Y₂Pt₃Cu in #194, (10-10) facet, 14.1 Å thin film
functional: BEEF-vdW
work function: 3.62 eV

Y₃PdAg₂ in #123, (110) facet, 5.0 Å thin film
functional: PBEsol
work function: 3.17 eV